Task: estimate the vdW-DF2 result for atomic Br adsorbed on bare RuAl(110) (coverage 1.00 per nm²).
Answer: shortest bond from adsorbate Br to surface Ru 2.71 Å

Q: What does vdW-DF2 give for Br2 on clean Ru(0001) (coverage 0.99 per nm², reacted: split into 2 × Br (on Ru), 1 Br-Br bond opened)?
A: The shortest bond from adsorbate Br to surface Ru is 2.73 Å.